## MgO (Fm-3m, #225), complex formed by F substituting for O and Ga substituting for Mg, charge 0, atom: F with 5 Mg at 1.86 to 2.22 Å, part of the defect
DFT (r2SCAN) results
ground-state q_Bader(F): -0.95 e

## reaction Cu(vtms)* → Cu* + vtms* on Al/Cu-terminated η2-CuAl(001) (axes b < c < a), vtms: vinyltrimethylsilane, SiC5H12
rev-vdW-DF2 results
remark: this method missed its lab check; DFT didn't follow the whole path
activation energy (Ea) relative to the adsorbed reactant state: 0.42 eV